DFT results

HgTe (mercury telluride) (P3221); PBEsol; lowest optical phonon at the zone centre (negative if imaginary): 21.98 cm⁻¹
CsAgH4N2 (Pm); PBEsol; lowest optical phonon at the zone centre (negative if imaginary): -573.5 cm⁻¹; mean electronic relative permittivity: 4.040; long-wavelength refractive index (mean over directions): 2.010
ScTi2N2 (scandium titanium nitride) (Immm); PBEsol; lowest optical phonon at the zone centre (negative if imaginary): 239.2 cm⁻¹; electron-phonon coupling constant λ: 0.354; electrons' mean free path at 300 K: 6.460 nm
intermetallic Ti3Cr2 (R-3m), in the unit cell of Ti3Mo2; HSE06; lowest optical phonon at the zone centre (negative if imaginary): -72.36 cm⁻¹
Lu3Ni2O6 (I4/mmm); PET-OMat-S (machine-learned potential); lowest optical phonon at the zone centre (negative if imaginary): -37.89 cm⁻¹
ZrSn2S4Se2 (Cm), +1.5% equibiaxial strain in (010), other strain components zero; r²SCAN+D3(BJ); lowest optical phonon at the zone centre (negative if imaginary): 41.04 cm⁻¹
LaZnPO (R-3m), ε_[11-20] = -1.5%, uniaxial; HSE03; lowest optical phonon at the zone centre (negative if imaginary): 77.87 cm⁻¹
MgCd2Hg2Te5 (R3m), +1% biaxial strain in the (0001) plane; r2SCAN; lowest optical phonon at the zone centre (negative if imaginary): 16.76 cm⁻¹
PbSn2S2Se (Cmc21); LDA; lowest optical phonon at the zone centre (negative if imaginary): 38.99 cm⁻¹
ordered PbS0.5Se0.5 (C2/m), (001) biaxial strain, ε = -1%; r2SCAN; lowest optical phonon at the zone centre (negative if imaginary): 20.03 cm⁻¹
SrCaSc4O8 (strontium calcium scandium oxide) (F-43m), +2.25% equibiaxial strain in (110), other strain components zero; r2SCAN; lowest optical phonon at the zone centre (negative if imaginary): 149.2 cm⁻¹
Ag2HgZrTe4 (I-42m); PBEsol; lowest optical phonon at the zone centre (negative if imaginary): 20.44 cm⁻¹
Pb3Hg2SSe4 (R3m), in the unit cell of Cd3Hg2SSe4; PET-OMAD-S (machine-learned potential); lowest optical phonon at the zone centre (negative if imaginary): -34.83 cm⁻¹
ordered Mg0.5Zn0.5O (P-4m2), (001) biaxial strain, ε = -1%; PBEsol; lowest optical phonon at the zone centre (negative if imaginary): 106.2 cm⁻¹; mean lattice thermal conductivity at 300 K: 32.06 W/(m K); lattice thermal conductivity across the c axis at 300 K: 36.85 W/(m K); lattice thermal conductivity along the c axis at 300 K: 22.49 W/(m K); mean lattice thermal conductivity at 300 K with a single isotope of each element: 34.32 W/(m K)
intermetallic AlAg2 (I4/mmm); r2SCAN; lowest optical phonon at the zone centre (negative if imaginary): 119.7 cm⁻¹
CdHfO3 (cadmium hafnium oxide) (R-3), (10-10) biaxial strain, ε = +0.8%; HSE06; lowest optical phonon at the zone centre (negative if imaginary): 100.1 cm⁻¹